Compound & Space group & Case & Method & Result \\
\hline
Tb2O3 & #164 & - & GGA-PBEsol & density of states within about 0.2 eV of the Fermi level 2.561 states/eV per atom; spin polarisation near the Fermi level -100 %; largest spin moment on one atom 5.813 μB \\
Ti2Nb3Ru5 & #123 & shear strain of +4.5% between the [001] and [110] directions & TM & density of states within about 0.2 eV of the Fermi level 0.903 states/eV per atom \\
PtPdAuGa & #99 & - & r²SCAN & density of states within about 0.2 eV of the Fermi level 0.273 states/eV per atom; mean Fermi velocity 8.971 10⁵ m/s; shear modulus (Hill average) 43.64 GPa; Young's modulus (Hill average) 121.1 GPa; elastic constant C11 233.9 GPa; elastic constant C12 144.8 GPa \\
Ba2CoAgN & #123 & - & BEEF-vdW & density of states within about 0.2 eV of the Fermi level 0.508 states/eV per atom; shear modulus (Hill average) 27.64 GPa; Young's modulus (Hill average) 70.55 GPa; elastic constant C11 91.30 GPa; elastic constant C12 20.71 GPa; elastic constant C13 20.67 GPa \\
Co3Ni & #59 & - & r²SCAN & density of states within about 0.2 eV of the Fermi level 0.563 states/eV per atom; spin polarisation near the Fermi level -60.60 %; largest spin moment on one atom 1.846 μB \\
WPtS3Te & #156 & - & rev-vdW-DF2 & density of states within about 0.2 eV of the Fermi level 0.450 states/eV per atom \\
NiAg4 & #139 & - & MS0 & density of states within about 0.2 eV of the Fermi level 0.521 states/eV per atom \\
Ag5Sn2 & P4/mmm & - & GGA-PBEsol & density of states within about 0.2 eV of the Fermi level 0.323 states/eV per atom \\